Simulation summary

compound, symmetry, system, theory, remark, result
rutile TiO2, -, "Fe_i diffusion, triply positive, unpaired electrons: 3", HSE06, "The test that the top is a first-order saddle didn't settle; If the spin changes on the way, to 5 unpaired electrons, the barrier in r2SCAN could be as low as 0.20 eV; In HSE06 the form with 5 unpaired electrons is 0.30 eV lower, and its own barrier is 0.24 eV", migration energy barrier along the [0 0 1] direction 0.68 eV
ordered zinc-blende Si0.5Ge0.5, -, "Au_i diffusion, singly negative", HSE06, -, migration energy Em for 3D transport 0.87 eV
CdTe, -, "Be_i diffusion, doubly positive", HSE06, -, migration barrier for 3D percolation 0.80 eV
zircon-type ZrSiO4, -, "H_i diffusion, singly negative", r2SCAN, this method missed its lab check, migration energy Em for 3D transport 0.38 eV
rhombohedral YOF, -, "Mo_i diffusion, doubly positive", r2SCAN, "In r2SCAN the search met a form with two or more host atoms on other elements' sites, 3.9 eV under the path's top; The program warned of excitonic_instability at the lowest form or on the highest hop, so an electronic state may not be the lowest", migration energy in the (0 0 1) plane 4.95 eV; upper bound to the energy barrier for migration in three dimensions 6.09 eV
bixbyite In2O3, -, "diffusion of oxygen-site nitrogen via oxygen vacancies, singly positive", r2SCAN, -, migration barrier for 3D percolation 1.66 eV; max. ETS over solute jumps 1.40 eV
GaAs, -, "diffusion of gallium-site aluminum via gallium vacancies, triply negative", HSE06, this method missed its lab check, migration energy Em for 3D transport 2.04 eV
ordered zinc-blende In0.5Ga0.5As, -, "Cl_i diffusion, singly negative", RPA+ on r²SCAN's orbitals, "The lowest form's or the saddle's largest moves, in the smaller cell and then in HSE06, add up to over 0.8 Å, so HSE06's value is less sure; not checked against measurements", diffusion barrier in the (0 0 1) plane 0.53 eV
HfSiO4, -, "K migration by the interstitial mechanism, zircon-type, charge +1", HSE06, this method missed its lab check, diffusion barrier along [0 0 1] 0.03 eV
ZrO2, P21/c, "Mg migration by the vacancy mechanism, monoclinic, on Zr's site, paired with a vacancy of Zr, charge -6", HSE06, "The guest and the vacancy have formal charges of one sign, so they may repel, and be kept together only by the definition", migration energy barrier along the [0 0 1] direction 2.00 eV; max. ETS over solute jumps 1.52 eV
3C-SiC, -, "diffusion of silicon-site selenium via silicon vacancies, net charge 0, unpaired electrons: 2", HSE06, "In r2SCAN the search met a form with two or more host atoms on other elements' sites, 1.6 eV under the path's top", migration barrier for 3D percolation 5.40 eV; max. ETS over solute jumps 0.66 eV
bulk 2H-WSe2, -, "Si_i diffusion, net charge 0", RPA+ on r²SCAN's orbitals, "r2SCAN's gap at that k-point is only 0.29 eV in one structure, and the RPA is unsure at small gaps; this method missed its lab check", diffusion barrier in the (0 0 1) plane 0.93 eV
θ-Al2O3, -, "Ga_i diffusion, singly positive", HSE06, -, migration energy barrier along the [0 1 0] direction 0.62 eV
zinc-blende BN, -, "Cl_i diffusion, singly negative", RPA+ on HSE06's orbitals, "The final single points moved r2SCAN's barrier by +0.13 eV, so it depends on the k-points, or on which electronic state a run finds; At the highest saddle the closed shell isn't the lowest electronic state; If the spin changes on the way, to 2 unpaired electrons, the barrier in r2SCAN in the smaller cell could be as low as 2.69 eV; this method missed its lab check", migration energy Em for 3D transport 2.99 eV
rutile GeO2, -, "diffusion of germanium-site lanthanum via germanium vacancies, net charge -5", r2SCAN, this method missed its lab check, diffusion barrier along [0 0 1] 2.68 eV
ZnTe, -, "Cd migration by the vacancy mechanism, zinc-blende, on Zn's site, paired with a vacancy of Zn, charge -2", RPA+ on HSE06's orbitals, this method missed its lab check, migration energy Em for 3D transport 1.35 eV